Computed values

| compound | system | theory | remark | result |
|---|---|---|---|---|
| amorphous ternary oxide containing gallium and zinc in a mole ratio of 1 to 1 | O atom (of those within 4 Å) whose 1s level changes most at an O vacancy (charge +2) | LAK on r2SCAN geometries | such values missed their lab check; a learned potential made the glass; most sites include a lasting rearrangement of the glass | site-averaged magnitude of C_Q for ¹⁷O (36 sites) 4.23 MHz; lowest absolute value of C_Q(¹⁷O) across 36 sites 1.11 MHz; largest absolute ¹⁷O quadrupole coupling constant C_Q among 36 sites 6.29 MHz; standard deviation (1σ) of the magnitude of the ¹⁷O quadrupolar coupling constant C_Q over 36 sites 1.41 MHz; mean magnitude of the ¹⁷O quadrupolar coupling constant C_Q over the 12 sites coordinated by 2 Ga and 1 Zn 5.20 MHz; mean magnitude of the ¹⁷O quadrupolar coupling constant C_Q over the 3 sites coordinated by 2 Ga and 2 Zn 3.32 MHz |
| a-InGaZnO (In:Ga:Zn = 2:3:1) | O atom (of those within 4 Å) whose 1s level changes most at an O vacancy holding one H (charge -1; with two electrons trapped on metals) | r²SCAN | such values missed their lab check; a learned potential made the glass; some sites may ionize in a larger cell; some sites aren't minima in HSE06; some sites include a lasting rearrangement of the glass; most sites are probably less stable than at charge +1 | site-averaged magnitude of C_Q for ¹⁷O (30 sites) 4.02 MHz; lowest absolute value of C_Q(¹⁷O) across 30 sites 2.23 MHz; largest absolute ¹⁷O quadrupole coupling constant C_Q among 30 sites 6.98 MHz; standard deviation (1σ) of the magnitude of the ¹⁷O quadrupolar coupling constant C_Q over 30 sites 1.33 MHz; mean magnitude of the ¹⁷O quadrupolar coupling constant C_Q over the 4 sites coordinated by 2 In and 1 Ga 5.12 MHz; mean magnitude of the ¹⁷O quadrupolar coupling constant C_Q over the 3 sites coordinated by 2 In and 2 Ga 2.82 MHz |
| amorphous ternary oxide containing indium and gallium in a mole ratio of 1 to 2 | hydroxyl's O at interstitial H (charge -1; with two electrons trapped on metals) | HSE06 on r2SCAN geometries | such values missed their lab check; a learned potential made the glass; some sites may ionize in a larger cell; some sites aren't minima in HSE06; most sites include a lasting rearrangement of the glass; most sites are probably less stable than at charge +1 | site-averaged magnitude of C_Q for ¹⁷O (33 sites) 5.82 MHz; lowest absolute value of C_Q(¹⁷O) across 33 sites 2.41 MHz; largest absolute ¹⁷O quadrupole coupling constant C_Q among 33 sites 7.35 MHz; standard deviation (1σ) of the magnitude of the ¹⁷O quadrupolar coupling constant C_Q over 33 sites 1.20 MHz; average of abs(C_Q) for oxygen-17 over the 6 sites where it is bound to 2 Ga 6.69 MHz; average of abs(C_Q) for oxygen-17 over the 4 sites where it is bound to 2 In 6.42 MHz |
| amorphous ternary oxide containing indium and zinc in a mole ratio of 1 to 1 | O atom (of those within 4 Å) whose 1s level changes most at an O vacancy holding one H (charge +1) | LAK on r2SCAN geometries | such values missed their lab check; a learned potential made the glass; some sites aren't minima in HSE06; some sites include a lasting rearrangement of the glass | site-averaged magnitude of C_Q for ¹⁷O (21 sites) 2.78 MHz; lowest absolute value of C_Q(¹⁷O) across 21 sites 1.51 MHz; largest absolute ¹⁷O quadrupole coupling constant C_Q among 21 sites 4.88 MHz; standard deviation (1σ) of the magnitude of the ¹⁷O quadrupolar coupling constant C_Q over 21 sites 0.91 MHz; mean magnitude of the ¹⁷O quadrupolar coupling constant C_Q over the 7 sites coordinated by 2 In and 2 Zn 2.71 MHz; mean magnitude of the ¹⁷O quadrupolar coupling constant C_Q over the 7 sites coordinated by 3 In and 1 Zn 2.42 MHz |
| amorphous In-Ga oxide (In:Ga = 1:1) | O atom (of those within 4 Å) whose 1s level changes most at interstitial H (charge -1) | LAK on r2SCAN geometries | such values missed their lab check; a learned potential made the glass; some sites include a lasting rearrangement of the glass; most sites probably have a lower form | site-averaged magnitude of C_Q for ¹⁷O (32 sites) 3.88 MHz; lowest absolute value of C_Q(¹⁷O) across 32 sites 1.56 MHz; largest absolute ¹⁷O quadrupole coupling constant C_Q among 32 sites 5.54 MHz; standard deviation (1σ) of the magnitude of the ¹⁷O quadrupolar coupling constant C_Q over 32 sites 1.05 MHz; average of abs(C_Q) for oxygen-17 over the 3 sites where it is bound to 3 Ga 4.58 MHz; mean magnitude of the ¹⁷O quadrupolar coupling constant C_Q over the 7 sites coordinated by 2 In and 1 Ga 3.89 MHz |
| amorphous Ga-Zn oxide (Ga:Zn = 2:1) | O atom (of those within 4 Å) whose 1s level changes most at an O vacancy (charge 0) | LAK on r2SCAN geometries | such values missed their lab check; a learned potential made the glass; some sites include a lasting rearrangement of the glass | site-averaged magnitude of C_Q for ¹⁷O (32 sites) 4.67 MHz; lowest absolute value of C_Q(¹⁷O) across 32 sites 1.97 MHz; largest absolute ¹⁷O quadrupole coupling constant C_Q among 32 sites 6.71 MHz; standard deviation (1σ) of the magnitude of the ¹⁷O quadrupolar coupling constant C_Q over 32 sites 1.03 MHz; mean magnitude of the ¹⁷O quadrupolar coupling constant C_Q over the 11 sites coordinated by 2 Ga and 1 Zn 5.03 MHz; average of abs(C_Q) for oxygen-17 over the 13 sites where it is bound to 3 Ga 4.91 MHz |